Computed values

Si, (C$_{Si}$ + V$_{Si}$) complex, charge -1, spin 1/2, about Cs symmetry, nucleus: Si with 3 Si at 2.33 to 2.34 Å, with the most spin by PBEsol on HSE06 geometries (remark: the isotropic part lacks core polarization) => isotropic part of the ²⁹Si hyperfine tensor -233 MHz, ²⁹Si anisotropic HFCC A$_{aniso}$ (A∥ = A$_{iso}$ + 2A_aniso) -42.5 MHz